monoclinic hafnia, C–vacancy complex (C_O–V_O), 4-fold Hf-coordinated O site (mean distance 2.20 Å) and 3-fold Hf-coordinated O site (mean distance 2.08 Å), total magnetic moment 0 μB for q = +2 and 1 μB for q = +1, metastable configuration for q = +1; DD-r2SCAN + one-dimensional multiphonon theory with HSE06 coupling (remark: it has rearranged away from the named sites; one charge is never the lowest (negative U); one vibration describes it poorly; from an extrapolated curve; near or past the s-wave limit, so it only shows fast capture; such values missed their lab check badly, and real capture can be far faster); direct non-radiative multiphonon capture cross-section for electrons at 300 K, defect initially in charge state +2: 3e-14 cm²
gallium arsenide, B–vacancy complex (B_Ga–V_As), total magnetization (μB): 0 for q = +3, 1 for q = +2; DD-r2SCAN + one-dimensional multiphonon theory with HSE06 coupling (remark: one charge is never the lowest (negative U); such values missed their lab check badly, and real capture can be far faster); direct nonradiative multiphonon hole capture cross section at T = 300 K, initial charge state +2: 2.9e-18 cm²
gallium nitride, Be–vacancy complex (Be_Ga–V_Ga), total magnetization (μB): 2 for q = -2, 1 for q = -3; DD-r2SCAN + one-dimensional multiphonon theory with HSE06 coupling (remark: the pair isn't bound at some charges; such values missed their lab check badly, and real capture can be far faster); direct non-radiative multiphonon capture cross-section for electrons at 300 K, defect initially in charge state -2: 2.8e-21 cm²
sinoite (disilicon dinitride oxide), P at the Si position (P_Si), total magnetization (μB): 1 for q = 0, 0 for q = -1; r2SCAN + one-dimensional multiphonon theory with HSE06 coupling (remark: one charge is never the lowest (negative U); it has rearranged away from the named sites; one vibration describes it poorly; other routes probably dominate; such values missed their lab check badly, and real capture can be far faster); direct nonradiative multiphonon hole capture cross section at T = 300 K, initial charge state -1: 1.2e-17 cm²
4H-silicon carbide, Al–vacancy complex (Al_Si–V_C), hexagonal (h) Si site and quasicubic (k) C site, spin moment 0 μB (q = -1) and 1 μB (q = -2), metastable at q = -1; HSE06 + one-dimensional multiphonon theory (remark: the spin is unsure; a lower electronic state was found; depends on where the coupling is taken; such values missed their lab check badly, and real capture can be far faster); direct non-radiative multiphonon capture cross-section for electrons at 300 K, defect initially in charge state -1: 2.2e-21 cm²; direct non-radiative multiphonon capture cross-section for electrons at 150 K, defect initially in charge state -1: 1.3e-22 cm²; direct non-radiative multiphonon capture cross-section for electrons at 450 K, defect initially in charge state -1: 7.5e-21 cm²; C_n (300 K, direct multiphonon capture, defect charge q = -1 before capture): 4.3e-14 cm³/s; thermal activation energy of σ_n near 300 K, electron capture at q = -1: 0.09 eV
α-aluminum oxide in No. 167, C–vacancy complex (C_Al–V_O), total magnetization (μB): 2 for q = -1, 1 for q = -2; HSE06 + one-dimensional multiphonon theory (remark: the same atoms are lower as another defect; it has rearranged away from the named sites; depends on where the coupling is taken; such values missed their lab check badly, and real capture can be far faster); direct non-radiative multiphonon capture cross-section for electrons at 300 K, defect initially in charge state -1: 3.3e-23 cm²; direct non-radiative multiphonon capture cross-section for electrons at 150 K, defect initially in charge state -1: 5.8e-24 cm²; direct non-radiative multiphonon capture cross-section for electrons at 450 K, defect initially in charge state -1: 1.3e-22 cm²; C_n (300 K, direct multiphonon capture, defect charge q = -1 before capture): 6.3e-16 cm³/s; thermal activation energy of σ_n near 300 K, electron capture at q = -1: 0.08 eV
magnesium oxide, N at the O position (N_O), total magnetization (μB): 1 for q = +4, 0 for q = +3; DD-r2SCAN + one-dimensional multiphonon theory with HSE06 coupling (remark: it has rearranged away from the named sites; an unsure charge correction; the repulsion is overstated; such values missed their lab check badly, and real capture can be far faster); direct nonradiative multiphonon hole capture cross section at T = 300 K, initial charge state +3: 1.7e-24 cm²
cubic Y2O3 in Ia-3, Sn on Y's site, on the Y site with 6 O neighbours at a mean 2.28 Å, net spin 0 μB at charge -1 and 1 μB at charge -2; DD-r2SCAN + one-dimensional multiphonon theory with HSE06 coupling (remark: one charge is never the lowest (negative U); from an extrapolated curve; such values missed their lab check badly, and real capture can be far faster); direct non-radiative multiphonon capture cross-section for electrons at 300 K, defect initially in charge state -1: 5.3e-19 cm²
zinc-blende ZnSe in F-43m, Se on Zn's site, net spin 0 μB at charge +2 and 1 μB at charge +1; DD-r2SCAN + one-dimensional multiphonon theory with HSE06 coupling (remark: a lower electronic state was found; the carrier changes its orbital on the way; such values missed their lab check badly, and real capture can be far faster); direct nonradiative multiphonon hole capture cross section at T = 300 K, initial charge state +1: 5.8e-19 cm²
rutile tin dioxide, Pd at the Sn position (Pd_Sn), total magnetization (μB): 1 for q = +1, 0 for q = 0; DD-r2SCAN + one-dimensional multiphonon theory with HSE06 coupling (remark: the carrier changes its orbital on the way; from an extrapolated curve; other routes probably dominate; depends on where the coupling is taken; such values missed their lab check badly, and real capture can be far faster); direct nonradiative multiphonon hole capture cross section at T = 300 K, initial charge state 0: 2.7e-17 cm²
beta-silicon nitride, O–O complex (O_i–O_i), spin magnetic moments of 0 and 1 μB in charge states 0 and -1, respectively, metastable in charge state 0; HISS + one-dimensional multiphonon theory with HSE06 coupling (remark: from an extrapolated curve; such values missed their lab check badly, and real capture can be far faster); direct nonradiative multiphonon hole capture cross section at T = 300 K, initial charge state -1: 4.4e-15 cm²
aluminum nitride, S–vacancy complex (S_N–V_Al), total magnetization (μB): 1 for q = -1, 0 for q = -2; DD-r2SCAN + one-dimensional multiphonon theory with HSE06 coupling (remark: from an extrapolated curve; other routes probably dominate; such values missed their lab check badly, and real capture can be far faster); direct nonradiative multiphonon hole capture cross section at T = 300 K, initial charge state -2: 3.8e-23 cm²
ordered Hf0.5Zr0.5O2 in No. 7, Ga–vacancy complex (Ga_Hf–V_O), O site, CN = 2 Hf + 1 Zr, ⟨d⟩ = 2.11 Å, M = 1 μB (q = 0) and 0 μB (q = -1); DD-r2SCAN + one-dimensional multiphonon theory with HSE06 coupling (remark: one charge is never the lowest (negative U); one vibration describes it poorly; such values missed their lab check badly, and real capture can be far faster); direct non-radiative multiphonon capture cross-section for electrons at 300 K, defect initially in charge state 0: 2.1e-18 cm²
germanium, P–P complex (P_Ge–P_Ge), total magnetization (μB): 0 for q = +2, 1 for q = +1; HSE06 + one-dimensional multiphonon theory (remark: the pair isn't bound at some charges; from an extrapolated curve; such values missed their lab check badly, and real capture can be far faster); direct non-radiative multiphonon capture cross-section for electrons at 300 K, defect initially in charge state +2: 3.2e-14 cm²; direct non-radiative multiphonon capture cross-section for electrons at 150 K, defect initially in charge state +2: 1.6e-14 cm²; direct non-radiative multiphonon capture cross-section for electrons at 450 K, defect initially in charge state +2: 4.6e-14 cm²; C_n (300 K, direct multiphonon capture, defect charge q = +2 before capture): 8.1e-07 cm³/s; thermal activation energy of σ_n near 300 K, electron capture at q = +2: 0.03 eV
monoclinic zirconium dioxide in No. 14, Se at the O position (Se_O), on O bonded to 4 Zr at 2.21 Å on average, magnetization 0 μB per cell at charge +4 and 1 μB per cell at charge +3, not the lowest-energy form at charge +3; HISS + one-dimensional multiphonon theory with HSE06 coupling (remark: it has rearranged away from the named sites; one charge is never the lowest (negative U); the carrier changes its orbital on the way; from an extrapolated curve; near or past the s-wave limit, so it only shows fast capture; such values missed their lab check badly, and real capture can be far faster); direct non-radiative multiphonon capture cross-section for electrons at 300 K, defect initially in charge state +4: 4.3e-14 cm²
bixbyite In2O3 in Ia-3, Pd on In's site, on the In site with 6 O neighbours at a mean 2.18 Å, net spin 0 μB at charge +1 and 1 μB at charge 0; DD-r2SCAN + one-dimensional multiphonon theory with HSE06 coupling (remark: the host also self-traps holes; such values missed their lab check badly, and real capture can be far faster); direct nonradiative multiphonon hole capture cross section at T = 300 K, initial charge state 0: 4.3e-20 cm²
beta-gallium(III) oxide in No. 12, Se at the O position (Se_O), on O bonded to 3 Ga at 1.91 Å on average, magnetization 0 μB per cell at charge +4 and 1 μB per cell at charge +3, not the lowest-energy form at charge +4; r2SCAN + one-dimensional multiphonon theory with HSE06 coupling (remark: it has rearranged away from the named sites; one charge is never the lowest (negative U); an unsure charge correction; from an extrapolated curve; depends on where the coupling is taken; such values missed their lab check badly, and real capture can be far faster); direct non-radiative multiphonon capture cross-section for electrons at 300 K, defect initially in charge state +4: 2.9e-14 cm²
diamond cubic Si in Fd-3m, Pt on Si's site next to interstitial C, net spin 0 μB at charge 0 and 1 μB at charge -1, in a metastable form at charge 0; HSE06 + one-dimensional multiphonon theory (remark: the same atoms are lower as another defect; a lower electronic state was found; the carrier changes its orbital on the way; from an extrapolated curve; near or past the s-wave limit, so it only shows fast capture; such values missed their lab check badly, and real capture can be far faster); direct nonradiative multiphonon hole capture cross section at T = 300 K, initial charge state -1: 3.7e-13 cm²; direct nonradiative multiphonon hole capture cross section at T = 150 K, initial charge state -1: 9.7e-13 cm²; direct nonradiative multiphonon hole capture cross section at T = 450 K, initial charge state -1: 2.1e-13 cm²; direct multiphonon hole capture coefficient at 300 K for the defect in charge state -1: 5.7e-06 cm³/s; apparent activation energy E_σ for hole capture at charge -1, from the cross-section near 300 K: -0.04 eV
zinc oxide, Ni at the Zn position (Ni_Zn), total magnetization (μB): 3 for q = +1, 2 for q = 0; HSE06 + one-dimensional multiphonon theory (remark: from an extrapolated curve; other routes probably dominate; such values missed their lab check badly, and real capture can be far faster); direct non-radiative multiphonon capture cross-section for electrons at 300 K, defect initially in charge state +1: 3.4e-18 cm²; direct non-radiative multiphonon capture cross-section for electrons at 150 K, defect initially in charge state +1: 4.7e-18 cm²; direct non-radiative multiphonon capture cross-section for electrons at 450 K, defect initially in charge state +1: 3.2e-18 cm²; C_n (300 K, direct multiphonon capture, defect charge q = +1 before capture): 8e-11 cm³/s; thermal activation energy of σ_n near 300 K, electron capture at q = +1: -0.01 eV
rutile (titanium dioxide), Tc at the Ti position (Tc_Ti), total magnetization (μB): 3 for q = 0, 2 for q = -1; HSE06 + one-dimensional multiphonon theory (remark: depends on the cell's size; from an extrapolated curve; such values missed their lab check badly, and real capture can be far faster); direct non-radiative multiphonon capture cross-section for electrons at 300 K, defect initially in charge state 0: 6.9e-15 cm²; direct non-radiative multiphonon capture cross-section for electrons at 150 K, defect initially in charge state 0: 8.1e-15 cm²; direct non-radiative multiphonon capture cross-section for electrons at 450 K, defect initially in charge state 0: 6.3e-15 cm²; C_n (300 K, direct multiphonon capture, defect charge q = 0 before capture): 8.5e-08 cm³/s; thermal activation energy of σ_n near 300 K, electron capture at q = 0: 0.00 eV
tetragonal germania, Ag at the Ge position (Ag_Ge), total magnetization (μB): 1 for q = 0, 2 for q = -1; r2SCAN + one-dimensional multiphonon theory with HSE06 coupling (remark: other routes probably dominate; such values missed their lab check badly, and real capture can be far faster); direct non-radiative multiphonon capture cross-section for electrons at 300 K, defect initially in charge state 0: 2.1e-21 cm²
cadmium telluride, Re at the Cd position (Re_Cd), spin magnetic moments of 4 and 5 μB in charge states +1 and 0, respectively, metastable in charge state +1; r2SCAN + one-dimensional multiphonon theory with HSE06 coupling (remark: other routes probably dominate; such values missed their lab check badly, and real capture can be far faster); direct non-radiative multiphonon capture cross-section for electrons at 300 K, defect initially in charge state +1: 7.1e-20 cm²
rhombohedral perovskite LAO, Ni at the Al position (Ni_Al), total magnetization (μB): 1 for q = 0, 2 for q = -1; r2SCAN + one-dimensional multiphonon theory with HSE06 coupling (remark: from an extrapolated curve; other routes probably dominate; such values missed their lab check badly, and real capture can be far faster); direct nonradiative multiphonon hole capture cross section at T = 300 K, initial charge state -1: 2.9e-15 cm²
hexagonal lanthana, Sb at the La position (Sb_La), spin magnetic moments of 0 and 1 μB in charge states +2 and +1, respectively, metastable in charge state +2; HSE06 + one-dimensional multiphonon theory (remark: one charge is never the lowest (negative U); from an extrapolated curve; other routes probably dominate; such values missed their lab check badly, and real capture can be far faster); direct non-radiative multiphonon capture cross-section for electrons at 300 K, defect initially in charge state +2: 9e-20 cm²; direct non-radiative multiphonon capture cross-section for electrons at 150 K, defect initially in charge state +2: 2.9e-21 cm²; direct non-radiative multiphonon capture cross-section for electrons at 450 K, defect initially in charge state +2: 1e-18 cm²; C_n (300 K, direct multiphonon capture, defect charge q = +2 before capture): 1e-12 cm³/s; thermal activation energy of σ_n near 300 K, electron capture at q = +2: 0.15 eV
zinc-blende InP in F-43m, Ta on In's site, net spin 0 μB at charge +2 and 1 μB at charge +1; r2SCAN + one-dimensional multiphonon theory with HSE06 coupling (remark: other routes probably dominate; such values missed their lab check badly, and real capture can be far faster); direct nonradiative multiphonon hole capture cross section at T = 300 K, initial charge state +1: 3.6e-21 cm²
alpha-quartz silica in No. 154, F–Hf complex (F_O–Hf_Si), spin magnetic moments of 1 and 0 μB in charge states 0 and -1, respectively, metastable in charge state 0; HSE06 + one-dimensional multiphonon theory (remark: one charge is never the lowest (negative U); it has rearranged away from the named sites; one vibration describes it poorly; other routes probably dominate; depends on where the coupling is taken; such values missed their lab check badly, and real capture can be far faster); direct nonradiative multiphonon hole capture cross section at T = 300 K, initial charge state -1: 1.8e-23 cm²; direct nonradiative multiphonon hole capture cross section at T = 150 K, initial charge state -1: 8.8e-24 cm²; direct nonradiative multiphonon hole capture cross section at T = 450 K, initial charge state -1: 5.7e-23 cm²; direct multiphonon hole capture coefficient at 300 K for the defect in charge state -1: 1e-16 cm³/s; apparent activation energy E_σ for hole capture at charge -1, from the cross-section near 300 K: 0.05 eV
h-BN in P63/mmc, Si on B's site, net spin 0 μB at charge +1 and 1 μB at charge 0; HSE06 + one-dimensional multiphonon theory (remark: one vibration describes it poorly; from an extrapolated curve; near or past the s-wave limit, so it only shows fast capture; such values missed their lab check badly, and real capture can be far faster); direct non-radiative multiphonon capture cross-section for electrons at 300 K, defect initially in charge state +1: 3.8e-13 cm²; direct non-radiative multiphonon capture cross-section for electrons at 150 K, defect initially in charge state +1: 8.2e-13 cm²; direct non-radiative multiphonon capture cross-section for electrons at 450 K, defect initially in charge state +1: 2.3e-13 cm²; C_n (300 K, direct multiphonon capture, defect charge q = +1 before capture): 4.1e-06 cm³/s; thermal activation energy of σ_n near 300 K, electron capture at q = +1: -0.03 eV
zinc telluride, Te vacancy (V_Te), total magnetization (μB): 1 for q = +1, 0 for q = 0; HSE06 + one-dimensional multiphonon theory (remark: one charge is never the lowest (negative U); one vibration describes it poorly; other routes probably dominate; such values missed their lab check badly, and real capture can be far faster); direct non-radiative multiphonon capture cross-section for electrons at 300 K, defect initially in charge state +1: 1.3e-16 cm²; direct non-radiative multiphonon capture cross-section for electrons at 150 K, defect initially in charge state +1: 3.1e-18 cm²; direct non-radiative multiphonon capture cross-section for electrons at 450 K, defect initially in charge state +1: 8e-16 cm²; C_n (300 K, direct multiphonon capture, defect charge q = +1 before capture): 4.6e-09 cm³/s; thermal activation energy of σ_n near 300 K, electron capture at q = +1: 0.13 eV
gallium phosphide, Li at the Ga position (Li_Ga), total magnetization (μB): 1 for q = -1, 0 for q = -2; HSE06 + one-dimensional multiphonon theory (remark: from an extrapolated curve; other routes probably dominate; such values missed their lab check badly, and real capture can be far faster); direct nonradiative multiphonon hole capture cross section at T = 300 K, initial charge state -2: 2.8e-14 cm²; direct nonradiative multiphonon hole capture cross section at T = 150 K, initial charge state -2: 1.2e-14 cm²; direct nonradiative multiphonon hole capture cross section at T = 450 K, initial charge state -2: 5.6e-14 cm²; direct multiphonon hole capture coefficient at 300 K for the defect in charge state -2: 4e-07 cm³/s; apparent activation energy E_σ for hole capture at charge -2, from the cross-section near 300 K: 0.04 eV
tetragonal STO, Ag at the Ti position (Ag_Ti), total magnetization (μB): 1 for q = -2, 0 for q = -3; DD-r2SCAN + one-dimensional multiphonon theory with HSE06 coupling (remark: depends on the cell's size; may include a distortion of the host itself; from an extrapolated curve; other routes probably dominate; such values missed their lab check badly, and real capture can be far faster); direct nonradiative multiphonon hole capture cross section at T = 300 K, initial charge state -3: 2.9e-20 cm²
zinc blende Si0.5Ge0.5, P–vacancy complex (P_Si–V_Ge), ordered-alloy cell, N↑ − N↓ equivalent to 1 μB with defect charge 0 and 0 μB with defect charge -1; HISS + one-dimensional multiphonon theory with HSE06 coupling (remark: the same atoms are lower as another defect; such values missed their lab check badly, and real capture can be far faster); direct non-radiative multiphonon capture cross-section for electrons at 300 K, defect initially in charge state 0: 2.7e-20 cm²
monoclinic IGZO in No. 10, Sn–vacancy complex (Sn_Ga–V_In), cation-ordered model, 6-fold O-coordinated In site, mean neighbour distance 2.19 Å, spin moment 2 μB at charge 0 and 1 μB at charge -1; DD-r2SCAN + one-dimensional multiphonon theory with HSE06 coupling (remark: one charge is never the lowest (negative U); the same atoms are lower as another defect; from an extrapolated curve; such values missed their lab check badly, and real capture can be far faster); direct non-radiative multiphonon capture cross-section for electrons at 300 K, defect initially in charge state 0: 9.7e-19 cm²